{"formula": "ScMoIBr5", "sg": "No. 51", "xc": "r2SCAN+U+rVV10", "volume per atom [Å^3/atom]": 32.1}
{"formula": "Fe3VO6", "sg": "No. 2", "xc": "DFT (PBEsol)", "largest local moment [μ_B]": 3.02, "saturation magnetization [T]": 0.49, "abs((N_↑ − N_↓)/(N_↑ + N_↓)) at EF [%]": 12, "min(E_non-FM) − EFM [meV per magnetic atom]": -283}
{"formula": "BaPdCl4", "sg": "No. 60", "xc": "r2SCAN+rVV10", "energy cost of Cl2 loss [eV per molecule]": 2.14, "weight fraction released as Cl2 in the first step [%]": 18.4}
{"formula": "cubic K2Sn2O3", "xc": "DFT (PBE)", "theoretical minimum direct band gap [eV]": 1.36}
{"formula": "ScTaBe2B2", "sg": "No. 194", "xc": "DFT (r2SCAN)", "shear modulus μ [GPa]": 161, "Young's modulus [GPa]": 372}
{"formula": "LiEuSb", "sg": "No. 62", "xc": "DFT (r2SCAN)", "mass per unit volume [g/cc]": 5.96, "energy relative to competing phases [meV per atom]": -90, "E_coh per atom [eV atom⁻¹]": 3.22, "density of states at the Fermi energy [per eV per atom]": 0.12}
{"formula": "rhodium vanadate", "sg": "No. 4", "case": "gap: HSE06, wavelength: 589, thickness: 500", "xc": "r2SCAN with independent particles and HSE06's gap", "electronic contribution to the relative permittivity at the independent-particle level": 11.25}
{"formula": "NaMoSi2O6", "sg": "No. 2", "xc": "DFT (r2SCAN)", "enthalpy of formation [eV atom⁻¹]": -2.57}
{"formula": "CrReF6", "sg": "No. 2", "xc": "r2SCAN+U", "largest local moment [μ_B]": 3.12, "saturation magnetization [T]": 0.11, "min(E_non-FM) − EFM [meV per magnetic atom]": -49}
{"formula": "ZrPdAs", "sg": "No. 189", "case": "no spin", "xc": "DFT (r2SCAN)", "bulk modulus [GPa]": 152}
{"formula": "orthorhombic copper diselenide", "xc": "DFT (r2SCAN)", "magnetic moment [Bohr magnetons per atom]": 0.00}
{"formula": "Ni4Al3Si", "sg": "No. 146", "xc": "DFT (PBE)", "enthalpy of formation [eV atom⁻¹]": -0.62}
{"formula": "Th2Se3S", "sg": "Pmn21", "xc": "r2SCAN+rVV10", "bulk modulus [GPa]": 96}
{"formula": "calcium selenite", "sg": "No. 198", "xc": "DFT (PBE)", "magnetic moment [Bohr magnetons per atom]": 0.00}
{"formula": "LiPrO2", "sg": "I4/mcm", "xc": "DFT (r2SCAN)", "enthalpy of formation [eV atom⁻¹]": -2.58}
{"formula": "HgTlSi5As3", "sg": "No. 156", "xc": "r2SCAN+rVV10", "volume per atom [Å^3/atom]": 23.9}